amorphous Al$_2$O$_3$ on an amorphous InGa$_3$Zn$_2$O$_8$ substrate, Ga atom (bonded to 4 O at 1.80 to 1.87 Å; 2.0 Å from the defect's centre; 5.2 Å into the amorphous InGa3Zn2O8 from the interface) at an O vacancy (charge +2; 6.5 Å into the amorphous InGa3Zn2O8 from the interface) in a stack; HSE06 ΔSCF (remark: atoms' shifts narrowly missed their lab check; one small model of the interface; includes a wider rearrangement of the stack; atoms move off their sites); E$_B$ − ⟨E$_B$⟩ for Ga 2p (average taken inside the amorphous InGa$_3$Zn$_2$O$_8$ without the defect): 0.97 eV
non-crystalline In–Ga–Zn oxide with [In]:[Ga]:[Zn] = 1:3:6, O atom (bonded to 1 Ga and 2 Zn; 3.51 Å from the defect) at interstitial H (charge -1; as a hydroxyl; nearest metals Zn at 2.6 Å, Zn at 2.6 Å, Zn at 2.6 Å, Ga at 2.7 Å and Zn at 2.7 Å); LAK on r²SCAN geometries (remark: such values missed their lab check; a learned potential made the glass; metals trap two of the electrons, and in HSE06 such forms are almost never as stable as charge +1; includes a lasting rearrangement of the glass); ¹⁷O C_Q: -4.74 MHz
amorphous In-Zn mixed oxide with a molar In-to-Zn ratio of 1:2, O atom (bonded to 2 In and 2 Zn; 3.79 Å from the defect) at two interstitial H from a split H2 (charge 0; as one H on metal and a hydroxyl; the metals nearest to either H are Zn at 1.6 Å, Zn at 2.4 Å, Zn at 2.4 Å, Zn at 2.5 Å and In at 2.6 Å); LAK on r²SCAN geometries (remark: such values missed their lab check; a learned potential made the glass); ¹⁷O C_Q: -1.24 MHz
Zn$_2$SnO$_4$ (P$_{4122}$) doped to 3.1×10²¹ cm⁻³ with Mo on the Zn sublattice (12.5% of sites), periodic supercell, dopant charge state q = 0, site next to 6 O, undoped r2SCAN cell parameters, SOC not included; LAK on r²SCAN geometries (remark: not checked against measurements); E$_F$ − E$_C$ (undoped host with the same number of electrons in jellium): 1.916 eV
CH$_2$C(O)CHC(O)O + O → CHC(O)CHC(O)O + OH reaction with all species adsorbed on Pt(111); r²SCAN+rVV10//rev-vdW-DF2 (remark: the same calculation in rev-vdW-DF2 missed its lab check); E$_{act}$ vs. separately adsorbed reactants: 1.72 eV
4H-SiC, $\mathrm{Ge_{Si}}$–$\mathrm{B_{Si}}$ pair, 4H polytype, charge 0, spin 1/2, on the hexagonal site of Si and the hexagonal site of Si, about C1 symmetry, nucleus: Ge with 4 C at 1.96 to 1.98 Å, part of the defect, 3.66 Å from the atom with the most spin; DD-PBE0 on HSE06 geometries; C$_Q$(⁷³Ge): -4.74 MHz; ∫(ρ↑ − ρ↓) dV over the atom's Voronoi cell: 0.000 electrons
La+W co-substituted HfO$_2$ with the tetragonal P42/nmc structure (cation-site fractions: 6.25% La, 3.12% W), zero external stress, random alloy modelled by one Hf$_{29}$La$_2$WO$_{64}$ SQS; HSE (remark: the same calculation in r2SCAN+rVV10 missed its lab check; the tetragonal cell is distorted, and is tetragonal only on average); mean static relative permittivity at constant strain: 44.3; smallest principal component of the clamped static dielectric tensor: 21.1; intermediate principal value of the clamped static dielectric tensor: 45.3; ε$_{max}$^S (static, largest principal value): 66.3
Si$_2$N$_2$O, struck O lattice atom, Si2N2O-type structure (a > b > c), 2 Si neighbours, 200 atoms, 0 K, knock-on launched ≈3° from [001], 79° off the nearest bonded-neighbour direction, 0.2 Å impact parameter with the O atom 4.8 Å ahead, single 17.2 eV recoil; r²SCAN (remark: not checked against measurements); stored energy of the relaxed damage: 8.60 eV
SiH$_2$I$_2$* → SiHI$_2$* + H* on Ru/Si-terminated CsCl-type RuSi(110) with 14.4 Si/nm² preadsorbed, simulation cell of 0.97 nm² in the surface plane; RPBE//rev-vdW-DF2 (remark: the surface itself rearranges; it binds differently on the clean surface; the clean surface's value is doubtful); E$_{TS}$(covered) − E$_{TS}$(clean), both relative to the gas phase: 1.39 eV
gas-phase protolysis Ni(CH2CHCH2)Cp + CH3CH2OH → Ni(CH2CHCH2)(CH3CH2O) + CpH; CCSD(T)//ωB97X-D3(BJ) (remark: the same calculation in ωB97M-V missed its lab check on transition metals' reaction enthalpies; a large T1 diagnostic); enthalpy of reaction at 298 K: 142.9 kJ mol⁻¹
F on O's site in amorphous In-Ga-Zn oxide (In:Ga:Zn = 4:2:3), at an O site originally bonded to In at 2.07 Å, In at 2.10 Å, In at 2.17 Å; r²SCAN (remark: a learned potential made the glass; not checked against measurements; one site in one model); Fermi level, counted upwards from the conduction band minimum, at which the ion takes two electrons and parts into a neutral O vacancy and a distant ion (charge +1): 0.85 eV
aqueous cleavage of the Si-N bond of SiCl(OH)2-NHSiH3 (a cluster model of nitride with leftover Cl) by F⁻, 3 additional explicit water molecules, 1 M etchant, associative mechanism; PBE0-D3(BJ)/SMD//B3LYP-D4 (remark: this method missed its lab check; ωB97M-V's Si-N barriers are far below those from measured etch rates); Gibbs free energy barrier at 25 °C (largest rise from the reactants or any preceding minimum): 70.1 kJ mol⁻¹; per-bond log10 TST rate (rate in s⁻¹) for 1 M etchant at T = 25 °C: 0.5
ordinary As-As bond with an additional hydrogen atom close to the interface between an Al$_2$O$_3$ overlayer and As-terminated In$_{0.5}$Ga$_{0.5}$As(001), interface 2: In$_{0.5}$Ga$_{0.5}$As(001)/Al$_2$O$_3$, lower In$_{0.5}$Ga$_{0.5}$As face, As termination, 1.2 Å into In$_{0.5}$Ga$_{0.5}$As; HISS (remark: one site in one model; a lower state of another sort isn't counted; includes a wider rearrangement of the stack; not checked against measurements); binding energy of H relative to a free H atom (positive if bound), charge state 0 before and after binding: 2.15 eV; binding energy with respect to free atomic hydrogen for a Fermi level at the In$_{0.5}$Ga$_{0.5}$As conduction-band edge (positive means favourable): 2.50 eV
(101) surface of α-cristobalite SiO$_2$ with a single-silanol density of 4.9 nm⁻², Sb atom (in C5H14OSbSiTe; bonded to O and Te, and to O of the surface) of the adsorbed product of the step O-Sb(OEt)2* + Te(SiMe3)2 → O-Sb(OEt)(Te(SiMe3))* + SiMe3(OEt) (earlier: Sb(OEt)3 binds at O-H and loses OEt as EtOH), adsorption density 0.61 nm⁻²; r²SCAN+rVV10 (remark: the product may have lower forms); d_Sb-O: 1.98 Å; d_Sb-Te: 2.76 Å; Sb(adsorbate)-O(surface) bond distance: 1.95 Å; vertical position with respect to the top non-H surface atom prior to adsorption: 1.5 Å
homogeneous gas-phase protolytic reaction between Pt(CH$_3$)$_2$(CO)$_2$ and HCOOH producing Pt(HCOO)(CH$_3$)(CO)$_2$ and CH$_4$; PBE0-D3(BJ)//ωB97X-D3(BJ) (remark: the same calculation in ωB97M-V missed its lab check on transition metals' reaction enthalpies); enthalpy of reaction at 298 K: -60.4 kJ mol⁻¹
polar orthorhombic (Pca21) ZrO2 with La on 12.5% of the cation sites and W on 6.25% of the cation sites, stress-free, one quasi-random Zr26La4W2O64 cell; GGA-PBEsol; mean static relative permittivity at constant strain: 31.1; ε$_a$ at fixed strain (static, long axis): 24.6; static relative permittivity ε$_r$ along the b axis at constant strain: 35.4; static dielectric tensor component ε$_{33}$ at fixed strain, with 3 along the polar axis c: 33.4
ferroelectric Pca2_1 ZrO$_2$(001) film sandwiched between Mo(110) electrodes under short-circuit conditions, 8 cation planes thick, bcc Mo strained to fit the film, abrupt single-domain model, polarization counted from cubic fluorite, with 1/2 H added for each outermost cation at its top interface, polarized away from the top interface, at the interface that the polarization points away from; r²SCAN+rVV10 (remark: not checked against measurements); areal number density of film H to electrode Mo contacts: 8.8 per nm²; shortest contact distance between film H and electrode Mo atoms: 1.84 Å; average H–Mo contact length (H in the film, Mo in the electrode): 1.96 Å; areal number density of film O to electrode Mo contacts: 17.5 per nm²; shortest contact distance between film O and electrode Mo atoms: 2.06 Å; average O–Mo contact length (O in the film, Mo in the electrode): 2.17 Å
2H-AlN, $\mathrm{H_{i}}$–$\mathrm{O_{N}}$ pair, spin-polarized, total moment 0 μB at charge state +2 and 1 μB at charge state +1, not the lowest-energy structure but a metastable one at charge state +2; HISS (remark: one charge is never the lowest (negative U); the pair isn't bound at some charges; the carrier changes its orbital on the way; one vibration describes it poorly; from an extrapolated curve; such barriers missed their lab check, and real ones can be far lower); classical electron-capture energy barrier from the crossing of the configuration-coordinate curves, initial charge +2: 0.02 eV; Marcus electron-capture barrier, q = +2: 0.06 eV; Marcus hole-capture barrier, q = +1: 0.01 eV
gaseous La(OMe)2, name: dimethoxolanthanum; binary-encounter-Bethe (BEB) theory on G0W0 levels//ωB97X-D3(BJ) (remark: not checked against measurements); maximum total electron-impact ionization cross section: 17.1 Å²; electron kinetic energy at the ionisation cross-section peak (E$_{peak}$): 69 eV
an O vacancy holding one H in amorphous In-Ga-Sn-Zn oxide (In:Ga:Sn:Zn = 2:1:1:2); DD-PBE0 (remark: a learned potential made the glass; not checked against measurements; in r2SCAN it would probably ionise first at some sites); standard deviation over sites of the lowest single-hop barrier, charge +1, from H on metal to a hydroxyl: 0.31 eV
CH$_3$CHI adsorbed on the MeCp-precovered Rh(111) surface (1.9 MeCp/nm²), simulation cell of 1.57 nm² in the surface plane; r²SCAN+rVV10//rev-vdW-DF2 (remark: the same calculation in rev-vdW-DF2 missed its lab check on clean surfaces; an adsorbed state may be short-lived; the slab's lower magnetic state isn't used); formation energy E$_f$ with respect to gaseous CH$_4$, HI and H$_2$: 1.08 eV
Sn_Si in ScSi(010) (Sc-terminated, site depth 2.1 Å), c < a < b setting; BEEF-vdW on rescaled rev-vdW-DF2 geometries (remark: the same calculation in rev-vdW-DF2 missed its lab check on pure metals); substitution energy referenced to solid α-Sn and solid Si: 1.10 eV
hydroxylated anatase TiO2(001), with 4.7 terminal OH per nm², surface Ti atom (bonded to 5 O, and to N of the adsorbate; 1.6 Å below the adsorbate-free surface's top heavy atom) beside intact adsorbed aniline, coverage 0.78 per nm²; PBEsol ΔSCF on r²SCAN+rVV10 geometries (remark: the real surface's full reconstruction is left out; its calibration, in a metal, may not carry over; less sure, as electrons probably drifted into a level that the hole pulls down; less sure for a transition metal in a compound); Ti 2p3/2 binding energy (referenced to the vacuum level of the adsorbate-free surface, calibrated to one measured line): 462.85 eV
the fourth transition state in the aqueous cleavage of the Si-Ge bond of Si(OH)3-GeH3 (a cluster model of SiGe) by water (helped by NH3), 3 further explicit waters, etchant at 1 mol/L, associative path; at this point: H transfer; ωB97M-V/SMD//B3LYP-D4; central Si atomic charge (IAO): 1.92 e; IAO-derived partial atomic charge on the Ge being displaced: -0.14 e
wurtzite BeO [P63mc], Ag on Be's site; r²SCAN with HSE06 band edges (remark: less sure for a partly filled d or f shell; the host's gap may be too narrow; this method missed its lab check); (+/0) charge transition level above the VBM: 1.98 eV; donor ionization energy (+/0): 7.59 eV; acceptor ionization energy (0/-): 3.15 eV; (0/-) charge transition level below the CBM: 6.41 eV
AlAs (F-43m) with a substitutional tellurium concentration of 1.4×10²¹ cm⁻³ (6.25% of the arsenic sublattice), neutral dopants on a regular lattice, r2SCAN cell of the dopant-free crystal, SOC off; LAK on r²SCAN geometries (remark: not checked against measurements); E(lowest split CBM level, doped) − E$_{CBM}$(undoped): -0.286 eV; spectral weight of the lowest level of the split conduction band edge: 33 %; change in energy on doping of the second-lowest level arising from the conduction band edge splitting: 0.012 eV; CB-edge spectral weight in the 2nd-lowest split level: 67 %
amorphous HfO2 with 6.7 OH per nm², band of the bend of OH bonded to Hf (mixed with the Hf-O stretch of OH bonded to Hf; bend of OH bonded to two Hf; one mode per cell) at the reacting site before the step O-H* + SiMe3(NMe2) → O-SiMe3* + HNMe2, 1.2 nm² cell; rev-vdW-DF2 (remark: not checked against measurements; one small patch, and a learned potential made the glass; less sure, as it couples to atoms that were held); integrated IR absorption intensity per cell, polarised along the surface normal: 43 km/mol
CH$_3$CHCHC(CH$_3$)O on the mixed aluminum/ruthenium-terminated RuAl (110) surface; r²SCAN+rVV10//rev-vdW-DF2 (remark: the same calculation in rev-vdW-DF2 missed its lab check; the slab's lower magnetic state isn't used); adsorption energy, with more negative values meaning stronger binding: -2.69 eV; formation energy E$_f$ with respect to gaseous CH$_4$, H$_2$O and H$_2$: 3.40 eV
InN (space group P6_3mc) doped with 4.5×10²⁰ cm⁻³ of Te replacing 1.39% of the N atoms, neutral dopants on a regular lattice, r2SCAN cell of the dopant-free crystal, SOC off; TASK on r²SCAN geometries (remark: not checked against measurements); Fermi velocity relative to that of the undoped band, corrected for supercell zone folding: 1; unfolded spectral weight at the Fermi level: 97 %; Te character of the band at the Fermi surface: 0.7 %; percentage contribution of the replaced atom to the undoped band at the Fermi level: 0.9 %
LaCl$_3$ (10$\bar{1}$0), reaction La(OH)2* + Cl* → La vacancy + LaCl(OH)2(g) at a top La atom (originally bonded to 8 Cl), lateral cell area of 1.96 nm²; r²SCAN+rVV10 (remark: not checked against measurements); etch product desorption energy: 5.53 eV
MoBr4 adsorbed on Si-terminated tetragonal MoSi2(112) precovered with 4.0 N(CH3)2 per nm², 1.24 nm² cell; RPBE//rev-vdW-DF2 (remark: the same calculation in rev-vdW-DF2 missed its lab check on clean surfaces; an adsorbed state may be short-lived; it may split as it lands; it binds differently on the clean surface); change in E$_{ads}$ with respect to the pristine surface (positive = less strongly bound): 1.80 eV
gaseous SiHF2SiHI2; ωB97X-D3(BJ); dipole moment μ: 0.84 D